When Nb6SnPb in Pm-3 is calculated with PBEsol (remark: doubtful: the cell and its end members may not have kept one structure), the alloy formation enthalpy from the Pm-3n parent compounds Nb3Sn and Nb3Pb is -0.706 meV atom⁻¹.